Computed values

Pb<sub>2</sub>SbI in P4/mmm
functional: PET-MAD-S 1.6 (machine-learned potential)
second-order elastic constant C<sub>11</sub>: 49.88 GPa
second-order elastic constant C<sub>12</sub>: 45.87 GPa
second-order elastic constant C<sub>13</sub>: 12.56 GPa
second-order elastic constant C<sub>33</sub>: 94.22 GPa
second-order elastic constant C<sub>44</sub>: 0.13 GPa

InGa in Pm-3m
functional: MACE-MPA-0 (machine-learned potential)
second-order elastic constant C<sub>11</sub>: 33.50 GPa
second-order elastic constant C<sub>12</sub>: 37.49 GPa
second-order elastic constant C<sub>44</sub>: 5.63 GPa

PbCdSe<sub>2</sub> in P3m1
functional: PET-OMAD-S (machine-learned potential)
second-order elastic constant C<sub>11</sub>: 47.31 GPa
second-order elastic constant C<sub>12</sub>: 28.99 GPa
second-order elastic constant C<sub>13</sub>: 30.68 GPa
second-order elastic constant C<sub>33</sub>: 60.24 GPa
second-order elastic constant C<sub>44</sub>: -15.82 GPa

La<sub>2</sub>HfN<sub>2</sub>O<sub>2</sub> in P-6m2
functional: MACE-MPA-0 (machine-learned potential)
second-order elastic constant C<sub>11</sub>: 201.8 GPa
second-order elastic constant C<sub>12</sub>: 158.5 GPa
second-order elastic constant C<sub>13</sub>: 67.74 GPa
second-order elastic constant C<sub>33</sub>: 277.3 GPa
second-order elastic constant C<sub>44</sub>: -314.9 GPa

AuCu2In in F-43m
functional: SevenNet-l3i5 (machine-learned potential)
second-order elastic constant C<sub>11</sub>: 89.77 GPa
second-order elastic constant C<sub>12</sub>: 116.9 GPa
second-order elastic constant C<sub>44</sub>: 12.91 GPa

AlB2 in P6/mmm, on the lattice of MgB2
functional: SevenNet-0 (machine-learned potential)
second-order elastic constant C<sub>11</sub>: 344.3 GPa
second-order elastic constant C<sub>12</sub>: 170.1 GPa
second-order elastic constant C<sub>13</sub>: 4.18 GPa
second-order elastic constant C<sub>33</sub>: 91.45 GPa
second-order elastic constant C<sub>44</sub>: -39.44 GPa

Pd2Co2GeSi in P-6m2
functional: PET-OMat-S (machine-learned potential)
remark: not the ground state
second-order elastic constant C<sub>11</sub>: 92.38 GPa
second-order elastic constant C<sub>12</sub>: 335.6 GPa
second-order elastic constant C<sub>13</sub>: 98.90 GPa
second-order elastic constant C<sub>33</sub>: 271.3 GPa
second-order elastic constant C<sub>44</sub>: 33.70 GPa

Ru (elemental ruthenium) in Im-3m
functional: GGA-PBEsol
remark: doubtful: the cell is unstable against strain in DFT
second-order elastic constant C<sub>11</sub>: 62.09 GPa
second-order elastic constant C<sub>12</sub>: 442.9 GPa
second-order elastic constant C<sub>44</sub>: 194.5 GPa